{"compound": "Cu3SbTe2Se2", "space_group": "C2", "method": "r²SCAN", "remark": "doubtful: it includes the strain energy of another functional's geometry", "mixing enthalpy with respect to I-42m Cu3SbSe4 and I-42m Cu3SbTe4 [meV per atom]": 8.519}